Calculated properties

Hf2AuN (Cmcm) by r²SCAN => volume 15.5 Å³/atom
Sm2(CN2)NCl (Cmmm) by r²SCAN => volume 16.6 Å³/atom
C$_{18}$H$_{14}$BrNO$_{2}$S (P$\bar{1}$) by r²SCAN+rVV10 => volume 10.3 Å³/atom
Ta$_{2}$VW$_{3}$ intermetallic (P4/mmm) by r²SCAN => volume 16.0 Å³/atom
Cu3MgCr8Se16 (R3m) by r²SCAN => volume 20.5 Å³/atom
potassium platinum plutonium oxide (K$_{2}$PtPu$_{3}$O$_{12}$) (P1) by r²SCAN => volume 18.1 Å³/atom
scandium cobalt nickel silicide (Sc$_{2}$CoNi$_{3}$Si$_{4}$) (P$\bar{4}$m2) by r²SCAN => volume 13.6 Å³/atom
La$_{2}$NiIr$_{2}$ intermetallic (Immm) by r²SCAN => volume 21.0 Å³/atom